{"formula": "monoclinic thallium vanadium sulfide TlV₅S₈", "sg": "#8", "xc": "r²SCAN", "elastic tensor component C44 [GPa]": 44.5, "elastic tensor component C55 [GPa]": 35.0, "elastic tensor component C66 [GPa]": 43.4, "elastic tensor component C15 [GPa]": 1.2, "elastic tensor component C25 [GPa]": 7.0, "elastic tensor component C35 [GPa]": 13.0}
{"formula": "trigonal intermetallic Y₃GaAl₂", "sg": "#164", "xc": "r²SCAN", "Y-4d N(EF) per eV per Y atom": 0.42, "Ga-4s N(EF) per eV per Ga atom": 0.042, "Ga-4p N(EF) per eV per Ga atom": 0.14, "Al-3p N(EF) per eV per Al atom": 0.15}
{"formula": "rhombohedral ordered Hg₀.₅Cd₀.₅Te", "sg": "#160", "xc": "r2SCAN+rVV10", "electron band mass [mₑ]": 0.03}
{"formula": "trigonal Sn₄Ti₈ON₃", "sg": "#164", "xc": "r²SCAN", "CIELAB lightness L*": 79, "CIELAB a*": -4, "yellowness (b*)": 6, "C*": 7}
{"formula": "ZrBr", "sg": "R-3m", "xc": "r2SCAN+rVV10", "opaque-surface solar absorptance α_sol [%]": 65, "T_vis of a 10 nm film [%]": 43, "hyperbolic window width [eV]": 0.00, "⟨ε2^inter⟩ (800–2500 nm)": 6.3}
{"formula": "orthorhombic intermetallic Sc₁₂Ni₅Al", "sg": "#71", "xc": "r²SCAN", "interband ε2 at 0.5 eV": 57, "interband ε2 at 0.75 eV": 46, "interband ε2 at 1 eV": 46, "interband ε2 at 1.25 eV": 32, "interband ε2 at 1.5 eV": 25, "interband ε2 at 2 eV": 17}
{"formula": "rhombohedral lanthanum silver fluoride LaAg₆F₁₂", "sg": "#148", "xc": "HSE06", "computed electronic band gap [eV]": 0.40}
{"formula": "Ba2MgSn3", "sg": "Cm", "xc": "HSE06", "computed electronic band gap [eV]": 0.00}
{"formula": "monoclinic barium vanadium fluoride BaVF₆", "sg": "#12", "xc": "r2SCAN+U shifted to the HSE06 gap", "zero-frequency electronic refractive index": 1.61, "optical dielectric constant": 2.58, "refractive index at a wavelength of 589 nm": 1.62, "zero-frequency electronic birefringence Δn(0)": 0.035, "birefringence Δn at 589 nm": 0.037, "νd": 46}
{"formula": "trigonal W₂TiSe₂S₄", "sg": "#156", "xc": "r2SCAN+rVV10", "Re εr at 633 nm wavelength": 11, "imaginary part of the relative permittivity at 633 nm": 3.9}
{"formula": "rhombohedral sodium indium tin iodide NaInSn₂I₆", "sg": "#146", "xc": "r2SCAN+rVV10", "n(I 5p) per atom summed over filled states": 5.3, "normalized first moment of the occupied I 5p projected density of states about the VBM [eV]": -2.56}
{"formula": "monoclinic SbTe₂Se₆", "sg": "#12", "xc": "r2SCAN+rVV10", "R(450 nm) [%]": 55, "R(550 nm) [%]": 51, "R(633 nm) [%]": 49, "R(650 nm) [%]": 49}
{"formula": "trigonal intermetallic Sc₃HfAl₈", "sg": "#156", "xc": "r²SCAN", "⟨ε2^inter⟩ (800–2500 nm)": 39}
{"formula": "cubic intermetallic ZrPdCu₄", "sg": "#216", "xc": "r²SCAN", "CIELAB lightness L*": 79, "CIELAB a*": 0.00, "yellowness (b*)": 3, "C*": 3}
{"formula": "perovskite RhPrO₃", "xc": "HSE06", "remark": "4f levels left out", "computed lowest direct bandgap [eV]": 2.20}
{"formula": "LiPSeS2", "sg": "C2/m", "xc": "r²SCAN", "mean Bader basin volume V_Bader of Li [Å^3]": 4.1, "mean Bader basin volume V_Bader of P [Å^3]": 11.9, "mean Bader basin volume V_Bader of Se [Å^3]": 30.2, "mean Bader basin volume V_Bader of S [Å^3]": 31.9}